Simulation summary

r2SCAN run on orthorhombic Ir1 Ni1 Si1 (space group Pnma) finished: B0 = 270 GPa
r2SCAN run on tetragonal Nd2 O5 Pd1 Pt1 (space group P4₁) finished: B0 = 156 GPa
r2SCAN run on triclinic Al1 Cr2 Ga2 La3 O12 (space group P1) finished: B0 = 182 GPa
r2SCAN run on Zr6N5 (space group P4/mmm) finished: B0 = 232 GPa